DFT results

Compound; Space group; System; Functional; Result
F6FeMo; P2/m; -; r²SCAN+U; "mass density 3.43 g/cc; formation energy with respect to competing phases 29 meV atom⁻¹"
CoMn2Zn; P4/mmm; -; DFT (r2SCAN); mean atomic volume 13 Å³ per atom
Pd3B2; Pnnm; -; DFT (r2SCAN); net magnetic moment μ 0.0 μB per atom
Co2GeS4; Pnma; -; DFT (r2SCAN); "mass density 4.59 g/cc; formation energy with respect to competing phases 81 meV atom⁻¹; E_coh 4.00 eV atom⁻¹; total DOS at the Fermi energy 0.16 per eV per atom"
BBeN4PZn; I-4; -; DFT (r2SCAN); "mass density 4.41 g/cc; formation energy with respect to competing phases 123 meV atom⁻¹; E_coh 5.12 eV atom⁻¹"
Ca2Cu5N3; Pmmm; -; DFT (r2SCAN); formation energy from the elements -0.2 eV atom⁻¹
Pd2Te; Pnma; -; DFT (r2SCAN); "mass density 9.89 g/cc; formation energy with respect to competing phases 30 meV atom⁻¹; E_coh 3.80 eV atom⁻¹; total DOS at the Fermi energy 0.49 per eV per atom"
CLaO; C2/m; -; r²SCAN+rVV10; "G-modulus 25 GPa; Young's modulus E 69 GPa"
Pd2Rh; P4/nmm; -; DFT (r2SCAN); computed bandgap energy 0.0 eV
Al3MnN4; Cm; -; DFT (r2SCAN); formation energy from the elements -1.3 eV atom⁻¹
Ba6Si; P21/m; -; DFT (r2SCAN); "mass density 3.69 g/cc; E_coh 2.61 eV atom⁻¹; total DOS at the Fermi energy 0.60 per eV per atom"
silver orthovanadate; P21212; -; r²SCAN, under hydrostatic pressure; B (hydrostatic compression) 72 GPa
CrCuLiMgO4; Cm; -; r²SCAN+U; "G-modulus 86 GPa; Young's modulus E 218 GPa"
BNiSb2; I4/mmm; -; r²SCAN+rVV10; mean atomic volume 19 Å³ per atom
Cr2Ir3Ti; P4/mmm; -; DFT (r2SCAN); formation energy from the elements -0.5 eV atom⁻¹
Ba3P4Ru2; P41212; -; DFT (r2SCAN); formation energy from the elements -0.9 eV atom⁻¹
SrInO2(NO2); P-1; -; DFT (r2SCAN); mean atomic volume 14 Å³ per atom
Fe2WO6; R3m; -; DFT (r2SCAN); "maximum local magnetic moment 3.69 μB; magnetization 0.00 T; energetic preference for ferromagnetism over the lowest-lying alternative ordering -277 meV per magnetic atom"
BeCo2; I4/mmm; -; DFT (r2SCAN); mean atomic volume 9 Å³ per atom
Co5La4Ru; C2/m; temperature: 1200; PET-OMat, by classical dynamics; average linear CTE (300–1200 K, MD with a universal MLIP) 15.1 ×10⁻⁶ K⁻¹
AlBaInSi; Cmcm; -; DFT (r2SCAN); formation energy from the elements -0.4 eV atom⁻¹
Ag2AlPd; F-43m; -; DFT (r2SCAN); formation energy from the elements -0.3 eV atom⁻¹
Al2MgSe4; P-3m1; -; hybrid DFT (HSE06); "computed min. direct gap 2.05 eV; computed band gap with SOC 1.91 eV"
NiO5ZnZr; P2/c; -; r²SCAN+U; "maximum local magnetic moment 0.62 μB; magnetization 0.00 T"